According to derived from r2SCAN and from the RPA on formation and cohesion (on r2SCAN's orbitals), Au7 Pd3 in C2/m has an absolute difference between the RPA and DFT formation energies of 0.006 eV/atom.

According to r²SCAN, a (100)-oriented surface of Ca2 P2 Se6 in P2₁/c has a surface energy of 0.25 J m⁻².

At the r2SCAN+rVV10 level, O9 Sr3 Y4 in R32 shows a net magnetic moment μ of 0.00 μB per atom.

According to r²SCAN, Ag8Se in I4/mmm has an average volume per atom of 17.8 Å³/atom.